Calculated properties

## RbCl2F (space group P4/mmm)
BEEF-vdW results
bulk modulus B0: 17 GPa

## Sc2HfAlN (space group P4/mmm)
MACE-MPA-0 (machine-learned potential) results
bulk modulus B0: 123 GPa

## Sr4ZnS5 (space group I4/mmm, tetragonal)
HSE06 results
bulk modulus B0: 52 GPa

## CoNi2CuAl4 (space group Pmmm)
HSE06 results
bulk modulus B0: 164 GPa